Simulation summary

Yb2PdPtSb2 in P-4m2, 1 + 1 superlattice by optB88-vdW -> near-Fermi-level density of states (DOS, window half-width ≈ 0.4 eV) 0.699 states/eV per atom
Sc6BC in #10, 1/1 superlattice by LDA (VWN) (remark: doubtful: the average over energy may be far from the value at the Fermi level itself, and can even change the other way) -> near-Fermi-level density of states (DOS, window half-width ≈ 0.4 eV) 1.253 states/eV per atom